gaseous Ge(CF3)⁻, triplet, anion of: (trifluoromethyl)germanium by ωB97X-D3(BJ) → distance between Ge and C 2.094 Å
gaseous GeMeBr2⁺, singlet, cation of: dibromo(methyl)germanium by ωB97X-D3(BJ) → distance between Ge and C 1.909 Å, center–ligand internuclear distance R(Ge–Br) 2.197 Å, angle Br-Ge-Br 116 degrees, angle between the Ge–Br and Ge–C bonds 122 degrees